Relaxed structures from a DFT study of these cases:
- bis(ethylcyclopentadienyl)ruthenium adsorbed on a full inhibitor layer of (dimethylamino)trimethylsilane (bound by SiMe3(NMe2) → SiC5H14N* + ½ H2; 1.9 per nm²) on bare Cu(110)
- the reaction Ru(EtCp)2 → C14H17Ru* + H* (by C-H scission; Ru(EtCp)2 = bis(ethylcyclopentadienyl)ruthenium) at a full inhibitor layer of (dimethylamino)trimethylsilane (bound by SiMe3(NMe2) → SiC5H14N* + ½ H2; 1.9 per nm²) on bare Cu(110)
- the reaction Ru(EtCp)2 → Ru(EtCp)* + EtCp* (Ru(EtCp)2 = bis(ethylcyclopentadienyl)ruthenium) at a full inhibitor layer of (dimethylamino)trimethylsilane (bound by SiMe3(NMe2) → SiC5H14N* + ½ H2; 1.9 per nm²) on bare Cu(110)
- bis(ethylcyclopentadienyl)ruthenium adsorbed on a full inhibitor layer of (dimethylamino)trimethylsilane (bound by SiMe3(NMe2) → SiC5H14N* + ½ H2; 1.9 per nm²), less one molecule per cell, on bare Cu(110)
- the reaction Ru(EtCp)2 → C14H17Ru* + H* (by C-H scission; Ru(EtCp)2 = bis(ethylcyclopentadienyl)ruthenium) at a full inhibitor layer of (dimethylamino)trimethylsilane (bound by SiMe3(NMe2) → SiC5H14N* + ½ H2; 1.9 per nm²), less one molecule per cell, on bare Cu(110)

They can include metastable forms and reference structures, such as a clean host or a free molecule. Learned potentials proposed many of the starting structures, and made any amorphous part.

A slab (C19Cu72H32NRuSi), relaxed in r2SCAN+rVV10 with the first 24 atoms held:
126
Lattice="10.07 0 0 0 10.6809 0 0 0 25" pbc="T T F"
Cu 1.259 1.78 6
Cu 3.776 1.78 6
Cu 6.294 1.78 6
Cu 8.811 1.78 6
Cu 1.259 5.34 6
Cu 3.776 5.34 6
Cu 6.294 5.34 6
Cu 8.811 5.34 6
Cu 1.259 8.901 6
Cu 3.776 8.901 6
Cu 6.294 8.901 6
Cu 8.811 8.901 6
Cu 0 0 7.259
Cu 2.518 0 7.259
Cu 5.035 0 7.259
Cu 7.552 0 7.259
Cu 0 3.56 7.259
Cu 2.518 3.56 7.259
Cu 5.035 3.56 7.259
Cu 7.552 3.56 7.259
Cu 0 7.121 7.259
Cu 2.518 7.121 7.259
Cu 5.035 7.121 7.259
Cu 7.552 7.121 7.259
Cu 1.26 1.783 8.5
Cu 3.779 1.785 8.498
Cu 6.293 1.785 8.5
Cu 8.811 1.78 8.504
Cu 1.26 5.335 8.499
Cu 3.776 5.332 8.498
Cu 6.297 5.34 8.509
Cu 8.806 5.341 8.504
Cu 1.259 8.904 8.495
Cu 3.776 8.902 8.503
Cu 6.298 8.898 8.491
Cu 8.806 8.903 8.492
Cu 2.516 0.008 9.746
Cu 5.041 0.006 9.744
Cu 0.002 7.115 9.733
Cu 2.517 7.119 9.742
Cu 5.036 7.118 9.735
Cu 0 0.005 9.772
Cu 7.549 0.004 9.776
Cu 2.519 3.549 9.78
Cu 0 3.561 9.75
Cu 5.041 3.56 9.782
Cu 7.551 3.561 9.757
Cu 7.545 7.117 9.815
Cu 3.772 1.771 11.035
Cu 8.809 1.77 11.042
Cu 1.272 5.329 11.042
Cu 3.781 5.334 11.035
Cu 1.268 8.924 11.032
Cu 3.772 8.921 11.034
Cu 6.292 8.917 11.019
Cu 8.821 8.882 10.989
Cu 1.239 1.758 11.071
Cu 6.312 1.751 11.069
Cu 6.3 5.358 11.081
Cu 8.802 5.366 11.062
Cu 0.059 7.128 12.126
Cu 5.016 7.153 12.14
Cu 2.51 -0.001 12.192
Cu 5.031 0.004 12.173
Cu 2.501 3.53 12.228
Cu 5.048 3.521 12.218
Cu 7.558 3.559 12.174
Cu 10.044 3.566 12.162
Cu 2.537 7.143 12.172
Cu 7.557 7.199 12.317
Cu 7.598 10.622 12.279
Cu 10.035 10.646 12.263
H 4.658 5.021 14.008
C 8.665 10.311 13.98
H 9.715 9.95 14.098
H 5.259 9.142 14.238
C 4.166 4.119 14.349
H 1.995 4.717 14.256
H 9.264 5.875 14.293
H 9.935 7.525 14.331
N 7.811 7.409 14.404
H 8.625 0.585 14.521
H 0.934 1.39 14.484
H 9.906 3.577 14.536
C 2.731 3.95 14.465
H 6.92 5.509 14.62
C 9.146 6.871 14.732
H 5.802 6.869 14.82
H 5.85 2.747 14.925
C 4.787 2.941 14.892
C 6.814 6.518 15.032
Si 7.658 9.125 14.98
H 5.751 10.648 15.005
C 2.481 2.678 15.094
C 5.844 9.559 15.065
H 2.59 6.884 15.195
C 1.149 2.05 15.338
C 3.749 2.064 15.329
C 0.016 3.053 15.487
H 3.887 1.08 15.75
H 9.151 2.558 15.754
H 9.29 6.793 15.819
H 1.703 8.274 15.829
H 5.393 9.233 16.008
H 6.957 6.462 16.121
C 2.428 7.499 16.085
H 1.217 1.406 16.221
H 0.247 3.803 16.248
H 3.371 8.001 16.31
Ru 3.643 3.935 16.464
H 9.375 9.017 16.814
C 8.291 9.137 16.757
H 0.989 6.19 17.022
H 8.05 10.106 17.204
H 4.913 6.458 17.251
C 1.947 6.659 17.264
H 7.83 8.369 17.385
C 4.329 5.642 17.646
C 2.9 5.589 17.694
H 1.753 7.317 18.121
C 4.85 4.439 18.211
H 5.893 4.188 18.322
C 2.546 4.341 18.302
H 1.54 4.003 18.498
C 3.745 3.632 18.619
H 3.806 2.666 19.094

A slab (C19Cu72H32NRuSi), relaxed in r2SCAN+rVV10 with the first 24 atoms held:
126
Lattice="10.07 0 0 0 10.6809 0 0 0 25" pbc="T T F"
Cu 1.259 1.78 6
Cu 3.776 1.78 6
Cu 6.294 1.78 6
Cu 8.811 1.78 6
Cu 1.259 5.34 6
Cu 3.776 5.34 6
Cu 6.294 5.34 6
Cu 8.811 5.34 6
Cu 1.259 8.901 6
Cu 3.776 8.901 6
Cu 6.294 8.901 6
Cu 8.811 8.901 6
Cu 0 0 7.259
Cu 2.518 0 7.259
Cu 5.035 0 7.259
Cu 7.552 0 7.259
Cu 0 3.56 7.259
Cu 2.518 3.56 7.259
Cu 5.035 3.56 7.259
Cu 7.552 3.56 7.259
Cu 0 7.121 7.259
Cu 2.518 7.121 7.259
Cu 5.035 7.121 7.259
Cu 7.552 7.121 7.259
Cu 1.26 1.792 8.506
Cu 3.779 1.793 8.498
Cu 6.291 1.782 8.49
Cu 8.813 1.782 8.501
Cu 1.259 5.32 8.497
Cu 3.773 5.326 8.505
Cu 6.3 5.34 8.504
Cu 8.809 5.332 8.528
Cu 1.256 8.903 8.489
Cu 3.774 8.908 8.493
Cu 6.303 8.896 8.49
Cu 8.809 8.902 8.491
Cu 2.518 0.023 9.741
Cu 5.046 0.011 9.731
Cu 7.549 3.554 9.739
Cu 0 7.104 9.738
Cu 2.524 7.123 9.728
Cu 5.033 7.118 9.729
Cu 0 0.011 9.771
Cu 7.552 0.012 9.774
Cu 2.515 3.538 9.833
Cu 0 3.561 9.795
Cu 5.044 3.559 9.765
Cu 7.554 7.105 9.814
Cu 3.771 1.785 11.041
Cu 8.836 1.791 11.045
Cu 3.772 5.316 11.047
Cu 1.305 5.351 10.994
Cu 6.29 5.36 11.05
Cu 1.262 8.94 11.007
Cu 3.784 8.927 11.012
Cu 6.297 8.905 11.006
Cu 8.81 8.886 10.977
Cu 1.226 1.77 11.085
Cu 6.324 1.771 11.059
Cu 8.819 5.364 11.106
Cu 5.023 7.138 12.13
Cu 0.066 7.17 12.121
Cu 2.539 7.191 12.134
Cu 5.042 10.679 12.135
Cu 5.041 3.557 12.18
Cu 7.569 3.555 12.174
Cu 2.502 10.676 12.172
Cu 7.565 7.198 12.318
Cu 7.578 10.634 12.263
Cu 10.01 10.631 12.254
Cu 2.523 3.418 12.431
Cu 0.109 3.678 12.36
H 8.761 4.567 12.722
H 2.734 5.896 13.751
H 4.187 1.139 14.038
C 1.368 4.098 13.97
C 8.532 10.23 13.982
H 9.6 9.939 14.108
H 5.816 3.277 14.212
H 5.232 9.073 14.154
H 9.379 5.85 14.311
H 9.989 1.821 14.415
C 2.143 5.254 14.403
N 7.831 7.301 14.393
H 9.947 7.539 14.353
H 8.429 0.486 14.539
H 7.054 5.353 14.572
H 1.705 0.32 14.724
H 5.844 6.627 14.725
C 9.192 6.837 14.74
H 3.012 9.819 14.831
C 4.311 1.763 14.917
H 8.173 3.444 14.855
C 5.142 2.924 14.991
C 6.868 6.348 14.982
Si 7.589 8.995 14.983
C 5.756 9.294 15.091
C 0.865 3.529 15.212
H 5.589 10.348 15.326
C 9.991 2.382 15.355
Ru 3.039 3.499 15.372
C 2.233 10.326 15.405
C 8.577 2.858 15.685
H 1.524 9.563 15.737
C 2.088 5.406 15.815
H 9.329 6.765 15.828
H 7.895 2.023 15.864
H 5.301 8.701 15.89
H 0.267 1.699 16.138
H 6.971 6.302 16.076
C 3.682 1.563 16.183
C 5.019 3.468 16.301
C 1.287 4.339 16.315
H 2.57 6.18 16.396
C 2.816 0.411 16.585
H 8.573 3.49 16.578
H 5.524 4.345 16.677
H 9.312 9.006 16.815
C 8.223 9.055 16.758
C 4.119 2.632 17.033
H 2.015 0.777 17.237
H 7.919 10.01 17.197
H 3.415 10.409 17.201
H 1.042 4.158 17.353
H 7.812 8.263 17.39
H 3.816 2.776 18.061

A slab (C19Cu72H32NRuSi), relaxed in r2SCAN+rVV10 with the first 24 atoms held:
126
Lattice="10.07 0 0 0 10.6809 0 0 0 25" pbc="T T F"
Cu 1.259 1.78 6
Cu 3.776 1.78 6
Cu 6.294 1.78 6
Cu 8.811 1.78 6
Cu 1.259 5.34 6
Cu 3.776 5.34 6
Cu 6.294 5.34 6
Cu 8.811 5.34 6
Cu 1.259 8.901 6
Cu 3.776 8.901 6
Cu 6.294 8.901 6
Cu 8.811 8.901 6
Cu 0 0 7.259
Cu 2.518 0 7.259
Cu 5.035 0 7.259
Cu 7.552 0 7.259
Cu 0 3.56 7.259
Cu 2.518 3.56 7.259
Cu 5.035 3.56 7.259
Cu 7.552 3.56 7.259
Cu 0 7.121 7.259
Cu 2.518 7.121 7.259
Cu 5.035 7.121 7.259
Cu 7.552 7.121 7.259
Cu 1.255 1.789 8.509
Cu 3.778 1.785 8.5
Cu 6.296 1.784 8.5
Cu 8.81 1.785 8.538
Cu 1.264 5.318 8.496
Cu 3.772 5.313 8.508
Cu 6.293 5.34 8.493
Cu 8.811 5.333 8.489
Cu 1.255 8.915 8.489
Cu 3.774 8.9 8.494
Cu 6.302 8.906 8.492
Cu 8.808 8.909 8.492
Cu 2.519 0.013 9.744
Cu 5.044 0.005 9.735
Cu 7.549 3.562 9.741
Cu 0.01 7.113 9.72
Cu 2.519 7.109 9.725
Cu 5.031 7.105 9.726
Cu 7.557 0.023 9.796
Cu 10.056 0.022 9.79
Cu 2.513 3.529 9.838
Cu 0.002 3.554 9.79
Cu 5.044 3.551 9.769
Cu 7.543 7.111 9.791
Cu 1.282 5.321 11.011
Cu 3.759 5.312 11.044
Cu 8.823 5.362 11.011
Cu 1.254 8.918 11.002
Cu 3.779 8.913 11.009
Cu 6.291 8.883 11.004
Cu 8.804 8.865 10.975
Cu 1.245 1.745 11.075
Cu 3.771 1.782 11.054
Cu 6.31 1.759 11.062
Cu 8.836 1.799 11.147
Cu 6.303 5.344 11.052
Cu 0.044 7.125 12.108
Cu 5.01 7.121 12.126
Cu 2.524 7.18 12.13
Cu 5.041 10.659 12.136
Cu 5.034 3.572 12.183
Cu 7.567 3.604 12.181
Cu 2.5 10.651 12.174
Cu 7.56 7.138 12.293
Cu 7.57 10.573 12.283
Cu 10.015 10.577 12.268
Cu 2.518 3.43 12.442
Cu 0.092 3.653 12.367
H 8.818 2.648 12.717
H 2.674 5.892 13.743
H 4.181 1.127 14.016
C 1.314 4.093 13.986
C 8.556 10.15 13.986
H 9.617 9.83 14.099
H 5.81 3.261 14.193
H 9.26 5.725 14.237
H 5.237 9.069 14.171
C 2.102 5.246 14.407
N 7.775 7.232 14.371
H 9.898 7.382 14.367
H 9.98 1.777 14.505
H 6.919 5.314 14.523
H 8.478 0.405 14.552
H 1.684 0.304 14.718
H 5.758 6.632 14.676
C 9.109 6.697 14.714
H 3.008 9.818 14.792
C 4.302 1.75 14.895
H 8.166 3.429 14.928
C 6.768 6.313 14.94
C 5.132 2.912 14.97
Si 7.593 8.927 14.983
C 5.772 9.285 15.103
C 0.846 3.518 15.243
H 5.639 10.348 15.323
C 9.985 2.368 15.424
Ru 3.024 3.486 15.352
C 2.23 10.307 15.383
H 1.536 9.532 15.715
C 8.569 2.838 15.755
C 2.083 5.396 15.819
H 9.229 6.57 15.798
H 7.89 1.998 15.922
H 5.3 8.717 15.911
H 6.858 6.254 16.036
C 3.675 1.547 16.16
H 0.276 1.715 16.226
C 5.006 3.455 16.279
C 1.293 4.329 16.334
H 2.574 6.171 16.388
C 2.821 0.387 16.562
H 8.561 3.461 16.653
H 5.513 4.328 16.66
H 9.333 8.838 16.797
C 8.246 8.935 16.751
C 4.109 2.616 17.01
H 2.025 0.741 17.226
H 7.988 9.895 17.209
H 3.432 10.384 17.165
H 1.071 4.147 17.377
H 7.808 8.15 17.374
H 3.809 2.755 18.039
